DFT results

When the initial uptake of (cyclopentadienyl)tris(dimethylamido)hafnium after the inhibitor trimethoxy(phenyl)silane (100 Pa; a full layer wherever it stays) on Cu(111) (clean) vs. a-SiO2 (4.1 OH nm⁻²) (precursor at 10 Pa) is calculated with transition-state theory on r2SCAN+rVV10 (no better than guessing on published processes) (remark: this method missed its lab check on sticking probabilities; first steps on ideal surfaces, not a film's selectivity; one patch of a glass that a learned potential made; the slab has a lower form; this approach missed its lab check on selectivity; uptake on Cu(111) may be too high), the log10 of the ratio of the uptake rate on Cu(111) to that on SiO2 at 150 °C is 0.0, the log10 of the ratio of the uptake rate on Cu(111) to that on SiO2 at 250 °C is -0.1 and the log10 of the ratio of the uptake rate on Cu(111) to that on SiO2 at 350 °C is -0.8.
When Hf on Ru's site at the top of the slip by [001] on (110) in RuAl (ruthenium monoaluminide) (space group Pm-3m) is calculated with r2SCAN meta-GGA (remark: this method probably overstates the magnetism), the μ(Hf) at the nearest site to the fault plane is 0.01 μB and the magnetic moment of the hafnium atom at a site remote from the fault plane is 0.00 μB.
We ran HSE06 ΔSCF on r2SCAN geometries on a Zn atom (with a share of the trapped electrons; neighbours O at 2.02, 2.05, 2.11 and 2.43 Å; nearest metal In at 2.69 Å; 2.67 Å from the defect) at interstitial H (charge -1; as a hydroxyl; nearest metals Ga at 2.3 Å, Ga at 2.4 Å, Ga at 2.7 Å, Zn at 2.7 Å and Zn at 2.7 Å) in amorphous InGaZnO4 (remark: not checked against measurements; a learned potential made the glass; the structure isn't a minimum in HSE06; it may ionize in a larger cell; metals trap two of the electrons, and in HSE06 such forms are almost never as stable as charge +1; includes a lasting rearrangement of the glass; without the cell's charged background, about 0.2 eV higher per unit of positive charge) and found that its ΔBE(Zn 2p) relative to the Zn mean in the defect-free film is -0.10 eV.
We ran r2SCAN meta-GGA on Mg-site Sb (Sb_Mg) in rutile magnesium difluoride and found that its N_unpaired (q = -3) is 0.0, its m_loc(Sb), q = +2, PAW-sphere projection is 0.35 μB, its m_loc(Sb), q = 0, PAW-sphere projection is 0.40 μB and its m_loc(Sb), q = -2, PAW-sphere projection is 0.36 μB.
We ran RPBE//rev-vdW-DF2 on the reaction Ru(Me-amd)2(CO)2* + H* → Ru(Me-amd)(CO)2* + HMe-amd* on Ru(10-11) (HMe-amd: N,N'-dimethylacetamidine, Me-amd: N,N'-dimethylacetamidinate) (remark: this method puts whole depositions too far uphill) and found that its ΔrE for separately adsorbed species is -1.07 eV.
We ran transition-state theory on HSE06-D3(BJ)//r2SCAN+rVV10 on the reaction N-H* + PCl3 → N-PCl2* + HCl on amorphous Si3N4 with surface densities of 4.3 NH2 and 4.3 NH per nm² (1.16 nm² cell, gas at 10 Pa) (remark: not checked against measurements; its edge-sharing tetrahedra may be unusually reactive; one patch of a glass that a learned potential made; the adsorbed by-product has given its proton to another atom; the slab has a lower form) and found that its Arrhenius activation energy for desorption of the gaseous product at 250 °C is 1.22 eV and its common logarithm of k_des in s⁻¹ for the volatile product at 250 °C is 4.5.
When an N atom (bonded to 2 H and C, and to Mo of the surface) of intact adsorbed BuNH2 on bare Mo(110) slab (coverage 0.89 per nm²) is calculated with r2SCAN+rVV10, the bond distance R(N–H) is 1.02 Å, the bond distance R(N–C) is 1.48 Å, the d(N–Mo_surf) is 2.31 Å and the height along the surface normal, measured from the adsorbate-free slab's topmost heavy atom is 2.4 Å.
We ran transition-state theory on optB88-vdW//r2SCAN+rVV10 (no better than guessing on published processes) on the initial uptake of bis(ethylcyclopentadienyl)ruthenium after the inhibitor butanal (100 Pa; a full layer wherever it stays) on Ru(0001) (clean) vs. a-TiO2 (4.1 OH nm⁻²) (precursor at 10 Pa) (remark: r2SCAN+rVV10 missed its lab check on sticking probabilities; first steps on ideal surfaces, not a film's selectivity; one patch of a glass that a learned potential made; this approach missed its lab check on selectivity; uptake on Ru(0001) is rough; uptake on TiO2 is rough) and found that its log10 of the ratio of the uptake rate on Ru(0001) to that on TiO2 at 250 °C is -0.6 and its log10 of the ratio of the uptake rate on Ru(0001) to that on TiO2 at 350 °C is -1.2.
When solid C8H20GeN2O2 (SMILES CN(C)CC[O][Ge][O]CCN(C)C) (molecular crystal, space group P212121, 8 formula units per primitive cell) is calculated with rev-vdW-DF2 (remark: this method missed its lab check on differences between like compounds; this functional's sublimation energies depend on the pseudopotentials), the static sublimation energy without vibrational contributions is 96.2 kJ mol⁻¹, the sublimation enthalpy at 298 K, estimated as the static lattice energy magnitude minus 2RT is 91.3 kJ mol⁻¹, the energy required to separate the crystal into isolated molecules frozen at their crystal geometry is 99.0 kJ mol⁻¹ and the energy change upon gas-phase geometry optimization of a molecule extracted from the crystal is -2.8 kJ mol⁻¹.
We ran rev-vdW-DF2 on an ordered monolayer of the phosphonic acid C12H27O3P (R-PO(OH)2 → RPO3H* + ½ H2, R = dodecyl) on bare Rh(111) (4.6 molecules per nm², 2 per cell) (remark: this kind of calculation missed its lab check) and found that its ML thickness (top atom of uncoated substrate to top atom of film, leaving out H) is 16.1 Å.
When Ag in an interstitial position (Ag_i) in α-quartz silicon dioxide (net spin 1 μB at charge 0 and 0 μB at charge -1, in a metastable form at charge -1) is calculated with HSE06 hybrid DFT (remark: one charge is never the lowest (negative U)), the mass-weighted displacement ΔQ between charge states 0 and -1 is 2.76 amu^½ Å and the max. atomic displacement, 0/-1 is 0.26 Å.
We ran r2SCAN meta-GGA on a Zn atom (bonded to 4 O; to 5 O without the defect; 2.53 Å from the defect) at an O vacancy holding one H (charge -1; as H on metal; the missing O was bonded to 1 In, 1 Ga and 1 Zn; nearest metals Ga at 1.7 Å, In at 2.1 Å, Zn at 2.5 Å, Ga at 2.9 Å and Ga at 3.1 Å) in amorphous 1:2:1 indium-gallium-zinc oxide (remark: not checked against measurements; a learned potential made the glass; it may ionize in a larger cell; metals trap two of the electrons, and in HSE06 such forms are almost never as stable as charge +1; without the cell's charged background, about 0.2 eV higher per unit of positive charge; with the core hole its sign may differ) and found that its Zn 1s XPS binding energy shift (initial-state approximation) referenced to the mean of all Zn sites in the defect-free film is 0.37 eV and its defect-induced initial-state shift in the Zn 1s binding energy of the same atom is 0.23 eV.
We ran transition-state theory on ωB97M-V//r2SCAN+rVV10 on the reaction MoOCl3* + H2 → MoHOCl2* + HCl on OH-terminated a-HfO2 (6.7 groups/nm²) with MoOCl4 dissociatively chemisorbed as MoOCl3* + Cl* (1.19 nm² cell, gas at 10 Pa) (remark: not checked against measurements; a lower path may exist; one patch of a glass that a learned potential made; other bonds change too; the precursor's own reaction is doubtful; the reference surface relaxed to a lower form) and found that its log10 of the net turnover frequency in s⁻¹ at 150 °C, neglecting competing reactions is -14.3, its log10 of the net turnover frequency in s⁻¹ at 250 °C, neglecting competing reactions is -11.1, its log10 of the net turnover frequency in s⁻¹ at 350 °C, neglecting competing reactions is -8.9 and its log10 of the net turnover frequency in s⁻¹ at 450 °C, neglecting competing reactions is -7.3.
When the aqueous equilibrium [CrO2(OH)2] + H4SiO4 ⇌ [CrO2(H3SiO4)(OH)] + H2O (ligand, in any protonation state: silicate) is calculated with ωB97M-V/C-PCM//B3LYP-D4 with no outer waters (remark: not checked against measurements, and ωB97M-V/SMD's mean absolute error on binding constants is 8.1 log units), the log K at 25 °C is -0.8.
We ran ωB97M(2)//PBE0-D3(BJ) on the gas-phase reaction HfCl3(OMe) → HfHCl3 + HCHO (remark: not checked against measurements; the saddle lies below the separated products) and found that its single-step enthalpy barrier at 298 K is 251.5 kJ mol⁻¹.
We ran HISS on Si-site Pd (Pd_Si) in 4H-carborundum (on the hexagonal site of Si, net spin 0 μB at charge +2 and 1 μB at charge +1) (remark: such values missed their lab check) and found that its vertical emission energy for radiative electron capture at charge state +2 is 2.90 eV, its vertical absorption energy for exciting an electron from the defect at charge +1 to the conduction band is 3.53 eV, its vertical transition energy for radiative hole capture, initial charge state +1 is 0.15 eV and its E_abs for hole photoemission to the valence band from q = +2 (vertical) is 0.78 eV.
We ran harmonic transition-state theory on optB88-vdW//rev-vdW-DF2 on the reaction CCHCHC* + O* → CCHCC* + OH* on the Co(0001) surface (remark: the same calculation in rev-vdW-DF2 missed its lab check on barriers) and found that its log10 k_fwd (s⁻¹ per site, unit coverages) at 200 °C is -5.2, its log10 k_fwd (s⁻¹ per site, unit coverages) at 300 °C is -2.0, its log10 k_fwd (s⁻¹ per site, unit coverages) at 400 °C is 0.3 and its log10 of the reverse rate coefficient in s⁻¹ per surface site at 300 °C, for unit coverages of the reacting species is 3.6.
We ran HSE06 hybrid DFT on O on N's site next to a vacancy of N in wurtzite AlN (space group P63mc) (in its lowest form at each charge) (remark: not checked against measurements) and found that its formation energy change ΔE_form of the defect in charge state 0 for a -1.5% hydrostatic change in cell volume is -9 meV, its formation energy change ΔE_form of the defect in charge state 0 for a +1.5% hydrostatic change in cell volume is -2 meV, its formation energy at -2% (001) biaxial strain relative to the unstrained crystal, q = 0 is -218 meV, its strain-induced shift in formation energy for the lowest-energy defect orientation, uniaxial stress along [100], -1% strain, q = 0 is -85 meV and its strain-induced shift in formation energy for the lowest-energy defect orientation, uniaxial stress along [100], +1% strain, q = 0 is -41 meV.
We ran rev-vdW-DF2 on single Ni atom on free-standing ML 1H-NbS2 with one empty S column (where it lands) and found that its q_Bader(Ni) is -0.46 e, its Hirshfeld-partitioned spin magnetization on Ni is 0.00 μB, its spin moment of the whole cell (N↑ − N↓) is 0 μB and its nearest-neighbour Ni–Nb distance is 2.45 Å.
We ran HISS on interstitial hydrogen in amorphous indium zinc oxide (In:Zn = 1:5) (mean over sites) (remark: a learned potential made the glass; not checked against measurements) and found that its lowest single-step proton hopping barrier between O atoms, charge state +1 is 0.71 eV.
When the gas-phase dissociative electron attachment e⁻ + SF4 → SF3 + F⁻ is calculated with ωB97M-V//ωB97X-D3(BJ) (remark: not checked against measurements), the thermochemical threshold at 0 K is 0.72 eV.
When the reaction NH3(g) → NH2* + H* (dissociative adsorption) at the two atoms of one dimer (bare Si and bare Si) on otherwise hydrogen-terminated Si(001) 2x1 surface (2.36 nm² cell) is calculated with transition-state theory on RPBE//r2SCAN+rVV10 (remark: r2SCAN+rVV10 missed its lab check on barriers), the log rate (base 10, s⁻¹ per free site) with the gas at 1 Torr as the initial state, at 600 °C is 3.3, the log rate (base 10, s⁻¹ per free site) with the gas at 1 Torr as the initial state, at 800 °C is 3.2, the log rate (base 10, s⁻¹ per free site) with the gas at 1 Torr as the initial state, at 1000 °C is 3.1, the log₁₀ of the first-order rate constant for reaction from the adsorbed state, in s⁻¹, at 400 °C is 8.1, the log₁₀ of the first-order rate constant for reaction from the adsorbed state, in s⁻¹, at 600 °C is 9.2 and the log₁₀ of the first-order rate constant for reaction from the adsorbed state, in s⁻¹, at 800 °C is 9.9.
We ran r2SCAN meta-GGA on an O atom (bonded to 1 In and 2 Ga; 1.69 Å from the defect) at interstitial H (charge +1; as a hydroxyl; nearest metals Ga at 2.4 Å, Ga at 2.5 Å, In at 2.5 Å, Ga at 2.8 Å and Ga at 2.9 Å) in a-In-Ga-O (cation ratio In:Ga = 1:5) (remark: not checked against measurements; a learned potential made the glass; without the cell's charged background, about 0.2 eV higher per unit of positive charge; with the core hole its sign may differ) and found that its O 1s XPS binding energy shift (initial-state approximation) referenced to the mean of all O sites in the defect-free film is 0.48 eV and its defect-induced initial-state shift in the O 1s binding energy of the same atom is 0.36 eV.
We ran HSE06 hybrid DFT on Al in an interstitial position (Al_i) in 2H-tungsten(IV) selenide (with the pure elements as reservoirs) (remark: a lower state may be missing; not checked against measurements) and found that its defect formation enthalpy with the Fermi energy at midgap is 2.50 eV, its defect charge state q (EF at midgap) is 1 e, its E_form at the VBM (q = +3) is 1.40 eV, its E_form at the VBM (q = +2) is 1.42 eV and its E_form at the VBM (q = +1) is 1.74 eV.
When the Na-S pair (Na_Zn–S_O) in wurtzite zinc(II) oxide (charge +3, atom: Na with 6 O at 2.17 to 2.51 Å, 4 Zn at 2.64 to 2.77 Å and 1 S at 2.65 Å, part of the defect) is calculated with PBEsol ΔSCF on r2SCAN geometries (remark: such values missed their lab check, which had only other elements), the Na 1s binding energy minus that of sodium substituting for zinc in charge state -1 is 2.72 eV.
When free-standing monolayer h-BN with a single B vacancy (in a periodic sheet of 71 atoms) is calculated with r2SCAN+rVV10, the magnetic moment from the integrated net spin density is 1 μB, the size of the largest atomic moment that opposes the main one (in its PAW sphere) is 0.55 μB, the size of the largest atomic moment (in its PAW sphere) is 0.61 μB, the radius of the widest straight channel through the sheet (to the nuclei) is 1.55 Å and the out-of-plane buckling is 0.58 Å.
When the reaction O-H* + MoO2Cl2 → O-MoO2Cl* + HCl at a full inhibitor layer of aniline (bound by aniline + OH* → C6H6N* + H2O; 2.3 per nm²) on hydroxylated monoclinic ZrO2(-111), with 4.5 bridging OH per nm² (1.33 nm² cell, gas at 10 Pa) is calculated with transition-state theory on rev-vdW-DF2//r2SCAN+rVV10 (remark: not checked against measurements; from a constrained structure, not a true saddle; the products lie above the transition state; with estimated vibrations), the activation energy for reaction out of the adsorbed state from the Arrhenius equation at 400 °C is 1.54 eV, the decadic logarithm of the rate coefficient in s⁻¹ for reaction out of the adsorbed state at 400 °C is 1.7 and the log10 of the reaction probability per surface collision at 400 °C is -3.8.
When gaseous Mg(vinyl)2⁻ (doublet, anion of: divinylmagnesium) is calculated with ωB97X-D3(BJ), the center-to-ligand Mg-C separation is 2.150 Å and the θ_C-Mg-C is 118 degrees.
When a free-standing 3.01 nm thick (111) film of RhAl (rhodium aluminide) (space group Pm-3m) (35 atomic layers, both faces Al-terminated, 300 K, current along [10-1], by projection on atomic spheres) is calculated with r2SCAN meta-GGA, the relative contribution of atomic layer 13 from the top (aluminum) to the ballistic conductance is 0.4 %, the relative contribution of atomic layer 14 from the top (rhodium) to the ballistic conductance is 5.3 %, the relative contribution of atomic layer 15 from the top (aluminum) to the ballistic conductance is 0.4 %, the relative contribution of atomic layer 16 from the top (rhodium) to the ballistic conductance is 5.3 %, the relative contribution of atomic layer 17 from the top (aluminum) to the ballistic conductance is 0.4 % and the relative contribution of atomic layer 18 from the top (rhodium) to the ballistic conductance is 5.3 %.
When the isolated neutral H–Ti diatomic system (lowest electronic state found, spin-unrestricted) is calculated with scalar-relativistic r2SCAN, the expectation value of the total spin-squared operator S² at r = 0.05 Å is 8.75, the expectation value of the total spin-squared operator S² at r = 0.07 Å is 8.75, the expectation value of the total spin-squared operator S² at r = 0.1 Å is 8.75, the expectation value of the total spin-squared operator S² at r = 0.125 Å is 8.75, the expectation value of the total spin-squared operator S² at r = 0.15 Å is 8.75 and the expectation value of the total spin-squared operator S² at r = 0.2 Å is 3.75.
We ran ωB97X-D3(BJ) on the product complex of the gas-phase reaction Zr(N(CH3)2)4 + cyclo[NHSiH2NHSiH2] → Zr(cyclo[NSiH2NHSiH2])(N(CH3)2)3 + HN(CH3)2 (singlet; second reactant: a molecular model of a silazane ring of two Si; surface modeled: silicon nitride) and found that its d(Zr–Si) of the additional bond between the reactants is 2.97 Å, its Mayer bond index of the additional Zr–Si bond joining the two reactants is 0.16, its d(N–Si) of the additional bond between the reactants is 2.10 Å, its Mayer bond index of the additional N–Si bond joining the two reactants is 0.47 and its Hirshfeld group charge Q of the atoms originating from the first reactant is 0.41 e.
When the reaction Ir(acac)(CO)2* → Ir(acac)(CO)* + CO* on Al/Ir-terminated IrAl(110) (acac: acetylacetonate) is calculated with RPBE//rev-vdW-DF2, the forward activation barrier from the adsorbed reactant is 0.42 eV and the energy of the activated complex relative to the reactant in the gas phase is -0.49 eV.